First-principles data

1. quartz-type GeO₂, N(O)–Y(Ge) pair: r²SCAN (remark: N_O–Y_Ge can rearrange into a lower defect; Y_Ge can rearrange into a lower defect) complex binding energy (energy cost of separating the pair) for N(O)× + Y(Ge)× → (N(O)–Y(Ge))× 1.11 eV, complex binding energy (energy cost of separating the pair) for N(O)× + Y(Ge)′ → (N(O)–Y(Ge))′ -0.44 eV, complex binding energy (energy cost of separating the pair) for N(O)′ + Y(Ge)′ → (N(O)–Y(Ge))′′ -0.58 eV